Q: What does DFT-r2SCAN give for Np-237 Mossbauer data on K4YNp3O12 in C2/m?
A: The average isomer shift relative to NpAl2 is -53 mm/s.

Q: What does r²SCAN with spin–orbit coupling give for Mg3(BO3)2 in R-3c?
A: The valence-band spin splitting is 0.00 meV, the valence-band spin-splitting constant is 0.00 eV Å, the magnitude of the conduction-band spin splitting is 0.00 meV and the k-linear conduction-band spin-splitting coefficient is 0.00 eV Å.

Task: estimate the DFT-r2SCAN result for BaNiCuSi in P63mc.
Answer: average volume of barium atoms by Bader partitioning 28.6 Å³, average volume of nickel atoms by Bader partitioning 16.5 Å³, average volume of copper atoms by Bader partitioning 16.2 Å³ and average volume of silicon atoms by Bader partitioning 20.5 Å³

Q: What does r²SCAN+rVV10 give for Fr2Li2P2S6 in C2/m?
A: The hole effective mass along the b axis is 0.89 mₑ, the effective mass of holes at 4° to the ab-plane normal is 2.3 mₑ and the hole effective mass at 4° from the a axis is 25 mₑ.

Q: What does DFT-r2SCAN give for Ti2Au8Zn in C2/m?
A: The reflection dip wavelength λ_dip is 560 nm and the reflectivity at the bottom of the spectral dip is 50 %.

Task: estimate the r²SCAN+U result for tavorite iron(III) sulfate fluoride in C2/c.
Answer: bulk modulus 64 GPa

Q: What does r²SCAN+rVV10 give for Rb5PdO2I in P4/mmm?
A: The minimum Pd–O interatomic distance is 2.07 angstrom, the minimum Rb–O interatomic distance is 2.66 angstrom and the minimum Rb–I interatomic distance is 3.92 angstrom.

Q: What does DFT-r2SCAN give for V3CoRh2 in Cmmm?
A: The 3d-projected local density of states at the Fermi level per eV per vanadium atom is 1.14, the 3d-projected local density of states at the Fermi level per eV per cobalt atom is 0.44 and the 4d-projected local density of states at the Fermi level per eV per rhodium atom is 0.39.

Task: estimate the DFT-HSE06 result for FrBa2Cr2F11 in I4/mmm.
Answer: theoretical min. direct gap 5.91 eV and bandgap calculated with spin–orbit coupling (SOC) 5.88 eV

Q: What does DFT-r2SCAN give for YNi2Si in P63/mmc?
A: The Y-site Vzz is -7.49 ×10²¹ V/m², the ηQ(Y) is 0.00, the Ni-site Vzz is 3.26 ×10²¹ V/m², the ηQ(Ni) is 0.00, the Ni quadrupolar coupling constant CQ (absolute value) is 12.8 MHz and the highest-frequency Ni NQR line is 6.39 MHz.

Q: What does DFT-HSE06 give for BaCu(TeO3)2 in C2/c?
A: The theoretical min. direct gap is 3.91 eV and the bandgap calculated with spin–orbit coupling (SOC) is 3.90 eV.

Q: What does r²SCAN+rVV10 give for Ag(BF4)2 in C2/m?
A: The mean-field transition temperature TMF is 10 K, the Curie–Weiss temperature is -9.1 K, the magnon bandwidth is 5.7 meV, the largest spin-wave velocity is 3.9 km/s and the smallest spin wave velocity is 0.24 km/s.

Q: What does r²SCAN+rVV10 shifted to the HSE06 gap give for C12H9ClN4O3 in Cc?
A: The direct absorption onset at α = 1 μm⁻¹ is 2.87 eV, the theoretical onset–gap separation (E_onset − E_gap) is 0.00 eV, the direct absorption onset at α = 10 μm⁻¹ is 2.87 eV, the α_dir(589 nm) is 0.00 per μm and the limiting efficiency of a 0.5-micrometre-thick solar cell based on the direct absorption spectrum is 5.6 %.

Task: estimate the DFT-r2SCAN result for MgZrCr in P4/nmm.
Answer: N(EF) 0.54 per eV per atom

Task: estimate the r²SCAN+rVV10 result for NiSnBi in R-3m.
Answer: stiffness coefficient c11 116 GPa, stiffness coefficient c12 47.2 GPa, stiffness coefficient c13 39.9 GPa, stiffness coefficient c33 59.5 GPa, stiffness coefficient c44 10.0 GPa and stiffness coefficient c14 5.7 GPa

Task: estimate the DFT-r2SCAN result for RbKPt2O4 in Amm2.
Answer: splitting between the top valence band and the next same-spin band 0.05 eV